DFT (r2SCAN) predicts that an O atom (bonded to 3 In; 3.42 Å from the defect) at an O vacancy holding two H (charge +2; as one H on metal and a hydroxyl; the missing O was bonded to 2 In and 1 Zn; nearest metals In at 2.0 Å, Zn at 2.5 Å, Zn at 2.8 Å, Zn at 3.7 Å and Ga at 4.0 Å) in low-density amorphous InGaZnO4 (4.75 g/cm³) (remark: not checked against measurements; a learned potential made the glass; includes a lasting rearrangement of the glass; without the cell's charged background, about 0.2 eV higher per unit of positive charge; with the core hole its sign may differ) has a ΔEB(O 1s, initial state) with respect to the pristine-film O average of -0.09 eV and a defect-induced initial-state shift in the O 1s binding energy of the same atom of -0.32 eV.
DFT (r2SCAN) predicts that an O atom (bonded to 2 Ga and 1 Zn; 2.97 Å from the defect) at an O vacancy holding one H (charge +1; as H on metal; the missing O was bonded to 2 Ga and 1 Zn; nearest metals Ga at 1.7 Å, Ga at 1.9 Å, Zn at 2.0 Å, In at 3.2 Å and Zn at 3.4 Å) in a-In–Ga–Zn–O with cation ratio In:Ga:Zn = 1:1:2 (remark: not checked against measurements; a learned potential made the glass; without the cell's charged background, about 0.2 eV higher per unit of positive charge; with the core hole its sign may differ) has a ΔEB(O 1s, initial state) with respect to the pristine-film O average of 0.03 eV and a defect-induced initial-state shift in the O 1s binding energy of the same atom of 0.26 eV.
DFT (r2SCAN) gives an O atom (bonded to 1 In, 1 Ga and 1 Zn; 2.90 Å from the defect) at an O vacancy holding one H (charge -1; as H on metal; the missing O was bonded to 2 In, 1 Ga and 1 Zn; nearest metals Ga at 1.8 Å, In at 1.9 Å, Zn at 2.6 Å, In at 3.0 Å and Ga at 3.6 Å) in a-In–Ga–Zn–O with cation ratio In:Ga:Zn = 1:3:2 (remark: not checked against measurements; a learned potential made the glass; it may ionize in a larger cell; metals trap two of the electrons, and in HSE06 such forms are almost never as stable as charge +1; without the cell's charged background, about 0.2 eV higher per unit of positive charge; with the core hole its sign may differ) a ΔEB(O 1s, initial state) with respect to the pristine-film O average of 0.22 eV and a defect-induced initial-state shift in the O 1s binding energy of the same atom of 0.20 eV.
DFT (r2SCAN) gives an O atom (bonded to 1 Ga and 2 Zn; 2.92 Å from the defect) at an O vacancy holding one H (charge -1; as H on metal; the missing O was bonded to 4 Zn; nearest metals Zn at 1.4 Å, Zn at 1.6 Å, Zn at 1.8 Å, Zn at 2.2 Å and Zn at 3.6 Å) in a-Ga-Zn-O (cation ratio Ga:Zn = 1:5) (remark: not checked against measurements; a learned potential made the glass; metals trap two of the electrons, and in HSE06 such forms are almost never as stable as charge +1; without the cell's charged background, about 0.2 eV higher per unit of positive charge; with the core hole its sign may differ) a ΔEB(O 1s, initial state) with respect to the pristine-film O average of -0.42 eV and a defect-induced initial-state shift in the O 1s binding energy of the same atom of -0.22 eV.
DFT (r2SCAN) gives an O atom (bonded to 1 In and 3 Zn; 2.61 Å from the defect) at an O vacancy holding two H (charge +2; as one H on metal and a hydroxyl; the missing O was bonded to 1 In and 3 Zn; nearest metals Zn at 1.9 Å, Zn at 2.2 Å, In at 2.3 Å, Zn at 2.8 Å and Zn at 3.1 Å) in a-In-Zn-O (cation ratio In:Zn = 1:5) (remark: not checked against measurements; a learned potential made the glass; without the cell's charged background, about 0.2 eV higher per unit of positive charge; with the core hole its sign may differ) a ΔEB(O 1s, initial state) with respect to the pristine-film O average of 0.02 eV and a defect-induced initial-state shift in the O 1s binding energy of the same atom of 0.04 eV.
DFT (r2SCAN) predicts that an O atom (bonded to 2 In and 2 Zn; 3.27 Å from the defect) at an O vacancy (charge +2; the missing O was bonded to 1 In and 2 Zn; nearest metals Zn at 2.2 Å, In at 2.6 Å, Zn at 2.9 Å, Zn at 3.2 Å and In at 3.2 Å) in a-In–Ga–Zn–O with cation ratio In:Ga:Zn = 3:1:2 (remark: not checked against measurements; a learned potential made the glass; without the cell's charged background, about 0.2 eV higher per unit of positive charge; with the core hole its sign may differ) has a ΔEB(O 1s, initial state) with respect to the pristine-film O average of -0.07 eV and a defect-induced initial-state shift in the O 1s binding energy of the same atom of 0.15 eV.
DFT (r2SCAN) gives an O atom (bonded to 2 In and 1 Zn; 1.93 Å from the defect) at interstitial H (charge -1; as a hydroxyl; nearest metals In at 2.6 Å, In at 2.7 Å, In at 2.7 Å, Zn at 2.8 Å and Ga at 2.9 Å) in a-In–Ga–Zn–O with cation ratio In:Ga:Zn = 5:1:6 (remark: not checked against measurements; a learned potential made the glass; metals trap two of the electrons, and in HSE06 such forms are almost never as stable as charge +1; includes a lasting rearrangement of the glass; without the cell's charged background, about 0.2 eV higher per unit of positive charge; with the core hole its sign may differ) a ΔEB(O 1s, initial state) with respect to the pristine-film O average of 0.00 eV and a defect-induced initial-state shift in the O 1s binding energy of the same atom of 0.35 eV.
DFT (r2SCAN) predicts that an O atom (bonded to 3 Ga; 2.95 Å from the defect) at interstitial H (charge -1; as H on metal; nearest metals Ga at 1.7 Å, In at 2.0 Å, Ga at 3.1 Å, Ga at 3.2 Å and Ga at 3.2 Å) in a-In-Ga-O (cation ratio In:Ga = 1:5) (remark: not checked against measurements; a learned potential made the glass; usually not the lowest form at this charge; includes a lasting rearrangement of the glass; without the cell's charged background, about 0.2 eV higher per unit of positive charge; with the core hole its sign may differ) has a ΔEB(O 1s, initial state) with respect to the pristine-film O average of -0.49 eV and a defect-induced initial-state shift in the O 1s binding energy of the same atom of -0.31 eV.
DFT (r2SCAN) predicts that an O atom (bonded to 2 In, 1 Ga and 1 Zn; 3.67 Å from the defect) at interstitial H (charge +1; as a hydroxyl; nearest metals Zn at 2.2 Å, In at 2.6 Å, In at 2.7 Å, In at 2.8 Å and In at 2.9 Å) in a-In–Ga–Zn–O with cation ratio In:Ga:Zn = 10:1:1 (remark: not checked against measurements; a learned potential made the glass; without the cell's charged background, about 0.2 eV higher per unit of positive charge; with the core hole its sign may differ) has a ΔEB(O 1s, initial state) with respect to the pristine-film O average of -0.24 eV and a defect-induced initial-state shift in the O 1s binding energy of the same atom of 0.24 eV.
DFT (r2SCAN) gives an O atom (bonded to 2 Ga and 1 Zn; 2.80 Å from the defect) at an O vacancy holding two H (charge 0; as two H on metals; the missing O was bonded to 1 Ga and 2 Zn; nearest metals Zn at 1.8 Å, Zn at 1.9 Å, Ga at 2.4 Å, Zn at 3.3 Å and Ga at 3.3 Å) in a-In–Ga–Zn–O with cation ratio In:Ga:Zn = 1:1:4 (remark: not checked against measurements; a learned potential made the glass; with the core hole its sign may differ) a ΔEB(O 1s, initial state) with respect to the pristine-film O average of 0.32 eV and a defect-induced initial-state shift in the O 1s binding energy of the same atom of 0.18 eV.
DFT (r2SCAN) predicts that an O atom (bonded to 2 In and 1 Ga; 3.77 Å from the defect) at an O vacancy (charge +2; the missing O was bonded to 2 In, 1 Ga and 1 Zn; nearest metals Ga at 1.7 Å, Zn at 2.1 Å, In at 2.4 Å, In at 2.5 Å and In at 3.5 Å) in a-In–Ga–Zn–O with cation ratio In:Ga:Zn = 2:3:1 (remark: not checked against measurements; a learned potential made the glass; includes a lasting rearrangement of the glass; without the cell's charged background, about 0.2 eV higher per unit of positive charge; with the core hole its sign may differ) has a ΔEB(O 1s, initial state) with respect to the pristine-film O average of 0.20 eV and a defect-induced initial-state shift in the O 1s binding energy of the same atom of 0.17 eV.
DFT (r2SCAN) gives an O atom (bonded to 4 Ga; 3.35 Å from the defect) at an O vacancy holding one H (charge +1; as H on metal; the missing O was bonded to 3 Ga; nearest metals Ga at 1.7 Å, Ga at 2.5 Å, Ga at 2.6 Å, Ga at 3.6 Å and Ga at 3.6 Å) in a-Ga2O3 (remark: not checked against measurements; a learned potential made the glass; includes a lasting rearrangement of the glass; without the cell's charged background, about 0.2 eV higher per unit of positive charge; with the core hole its sign may differ) a ΔEB(O 1s, initial state) with respect to the pristine-film O average of 0.04 eV and a defect-induced initial-state shift in the O 1s binding energy of the same atom of -0.05 eV.